the reaction 1/2 [NiCl2]2(g) + 2/3 SiH3CH3(g) → Ni(s) + 2/3 SiCl3CH3(g) + H2(g) was studied in ωB97M(2) with measured sublimation enthalpies (remark: the same calculation in ωB97M-V missed its lab check), where its enthalpy of reaction at 298 K equals -2.11 eV.

conversion of one W(C$_{6}$H$_{6}$)$_{2}$(g) with 18 CH$_{3}$CH(CH$_{3}$)OH(g) to W(s), releasing 18 CH$_{3}$C(CH$_{3}$)O(g) and 12 CH$_{4}$(g) was studied in ωB97M(2) with measured sublimation enthalpies (remark: the same calculation in ωB97M-V missed its lab check), where its enthalpy of reaction at 298 K equals -2.27 eV.

the reaction 3 AlH3(N(CH3)3)(g) + IrF6(g) → Ir(s) + 3 AlHF2(g) + 3 N(CH3)3(g) + 3 H2(g) was studied in ωB97M(2) with measured sublimation enthalpies (remark: the same calculation in ωB97M-V missed its lab check), where its enthalpy of reaction at 298 K equals -13.44 eV.

the reaction Cu(hfac)(vtms)(g) + 1/2 SiH4(g) → Cu(s) + 1/2 SiH3OC(CF3)(CHC(CF3)(O))(g) + 1/2 Hhfac(g) + vtms(g) (Hhfac: hexafluoroacetylacetone (enol), hfac: hexafluoroacetylacetonate, vtms: vinyltrimethylsilane, SiC5H12) was studied in CCSD(T) with measured sublimation enthalpies, where its enthalpy of reaction at 298 K equals 0.22 eV.